{"formula": "cubic boron nitride (BN)", "sg": "F4̄3m", "case": "chromium substitutional on boron, charge +1, spin 1, about Td symmetry, nucleus: B with 4 N at 1.54 to 1.57 Å, 2.62 Å from the atom with the most spin, mean of 12 alike", "xc": "r2SCAN on HSE06 geometries", "remark": "in a test radical the isotropic part was over 25% off the all-electron value", "¹¹B isotropic HFCC [MHz]": 8.25, "¹¹B anisotropic hyperfine constant b (A∥ = a + 2b) [MHz]": 1.59}